First-principles data

1. β-Ga2O3 in C2/m, N on O's site next to Ti on Ga's site: r2SCAN (remark: N_O–Ti_Ga(+4) may not be converged) transition level above valence band (+4/+2) -0.45 eV
2. barium vanadium nitride (Ba2VN3) in Cmce, K replacing Ba, Wyckoff position 8f (0, 0.06, 0.15): DD-RSH-CAM (remark: further charges may be stable) transition level above valence band (0/-1) 0.56 eV, transition level below conduction band (0/-1) 2.28 eV
3. alpha-Ga4GeO8, Si replacing Ga, 4i position, fractional coordinates 0.46, 0, 0.28: HSE06 transition level above valence band (+1/0) 4.24 eV, transition level below conduction band (+1/0) 0.04 eV
4. FMoO4Tm in C2/m, H at an interstitial site: HSE06 (remark: 4f levels left out) transition level above valence band (+1/0) 3.81 eV, transition level below conduction band (+1/0) 1.41 eV, transition level above valence band (0/-1) 5.11 eV, transition level below conduction band (0/-1) 0.11 eV
5. Nb2NiRuSn2 intermetallic in I-42d, B replacing Sn: HSE06 transition level above valence band (+1/-1) 0.12 eV, transition level below conduction band (+1/-1) 0.45 eV
6. potassium neodymium sulfide (KNdS2) in R-3m, P replacing S: r2SCAN+rVV10 with HSE06 band edges (remark: further charges may be stable; 4f levels left out) transition level above valence band (0/-1) 1.49 eV, transition level below conduction band (0/-1) 1.64 eV
7. α-quartz O2Si in P3221, As-vacancy pair (As_Si–v_O): HSE06 (remark: at or just beyond a band edge in HSE06) transition level above valence band (-1/-2) 7.78 eV, transition level below conduction band (-1/-2) 0.01 eV
8. C18H32CdN6O8 in C2, missing O atom, Wyckoff position 4c at (0.04, 0.62, 0.17): DD-RSH-CAM transition level above valence band (+2/+1) 2.03 eV, transition level below conduction band (+2/+1) 7.06 eV, transition level above valence band (+1/0) 3.78 eV, transition level below conduction band (+1/0) 5.30 eV, transition level above valence band (0/-1) 7.82 eV, transition level below conduction band (0/-1) 1.27 eV
9. beta-N4Si3, Ge replacing Si: DD-RSH-CAM transition level above valence band (0/-2) 5.60 eV, transition level below conduction band (0/-2) 1.31 eV
10. MoS2Se2W in P-6m2, missing Mo atom: HSE06 transition level above valence band (0/-1) 0.74 eV, transition level below conduction band (0/-1) 0.52 eV
11. gallium nitride (GaN), Mn-vacancy pair (Mn_Ga–v_N): HSE06 transition level above valence band (0/-1) 3.08 eV, transition level below conduction band (0/-1) 0.12 eV
12. HKNa2O2 in I4mm, missing O atom, Wyckoff site 2a, x = 0, y = 0, z = 0.36: r2SCAN with HSE06 band edges (remark: further charges may be stable) transition level above valence band (+2/+1) 1.66 eV, transition level below conduction band (+2/+1) 2.18 eV, transition level above valence band (+1/0) 2.11 eV, transition level below conduction band (+1/0) 1.73 eV
13. marcasite-type RuTe2 in Pnnm, Sb replacing Te: HSE06 (remark: further charges may be stable) transition level above valence band (0/-1) 0.01 eV, transition level below conduction band (0/-1) 1.07 eV
14. wurtzite AlN in P63mc, Mg on Al's site next to a vacancy of N: PBE0 transition level above valence band (+2/+1) 1.58 eV, transition level above valence band (+1/0) 1.84 eV, transition level above valence band (0/-1) 5.23 eV, transition level above valence band (-1/-2) 5.80 eV
15. B2BaSe4 in Cccm, missing Se atom, on the crystallographic 8k site with (x, y, z) = (0.25, 0.25, 0.14): HSE06 (remark: further charges may be stable) transition level above valence band (+2/0) 1.13 eV, transition level below conduction band (+2/0) 1.41 eV
16. monoclinic HfO2 in P21/c, N on O's site next to Si on Hf's site: PBE0 (remark: some electrons of N_O–Si_Hf(-2) may be the host's own; some electrons of N_O–Si_Hf(-3) may be the host's own) transition level above valence band (-2/-3) 5.88 eV
17. cristobalite-like GeSe2 in I-42d, Br on Se's site: HSE06 (remark: further charges may be stable) transition level above valence band (+1/-1) 1.48 eV, transition level below conduction band (+1/-1) 0.98 eV
18. rubidium copper titanium sulfide (Rb2Cu2TiS4) in P42/mcm, Nb replacing Ti: HSE06 (remark: further charges may be stable) transition level above valence band (+1/0) 1.81 eV, transition level below conduction band (+1/0) 0.83 eV
19. FeOCl-type BrNTi, H at an interstitial site: HSE06 transition level above valence band (+1/0) 1.59 eV, transition level below conduction band (+1/0) 0.01 eV
20. BLa3N2O3 in Pnma, C replacing N, Wyckoff position 4c at (0.24, 0.25, 0.3): r2SCAN with HSE06 band edges transition level above valence band (+2/+1) 0.71 eV, transition level below conduction band (+2/+1) 1.44 eV, transition level above valence band (+1/0) 0.94 eV, transition level below conduction band (+1/0) 1.21 eV, transition level above valence band (0/-1) 1.55 eV, transition level below conduction band (0/-1) 0.59 eV
21. L-FMg2N, O replacing N: r2SCAN with HSE06 band edges transition level above valence band (+1/0) 3.56 eV, transition level below conduction band (+1/0) 0.04 eV
22. sinoite (N2OSi2), Al-B pair (Al_Si–B_Si): HSE06 transition level above valence band (+1/0) 0.07 eV, transition level below conduction band (+1/0) 6.53 eV, transition level above valence band (0/-1) 0.96 eV, transition level below conduction band (0/-1) 5.65 eV, transition level above valence band (-1/-2) 2.13 eV, transition level below conduction band (-1/-2) 4.47 eV
23. indium sulfide (In2S3) in I41/amd, N replacing S, Wyckoff position 16h (0, 0.01, 0.75): HSE06 transition level above valence band (+3/+2) 0.74 eV, transition level below conduction band (+3/+2) 1.12 eV
24. barium indium oxide (Ba2In2O5) in Ima2, Cr replacing In, Wyck. 4b, frac. coords. 0.25 0.56 0.03: r2SCAN with HSE06 band edges (remark: further charges may be stable) transition level above valence band (+3/+2) 0.18 eV, transition level below conduction band (+3/+2) 2.00 eV, transition level above valence band (+2/+1) 1.22 eV, transition level below conduction band (+2/+1) 0.97 eV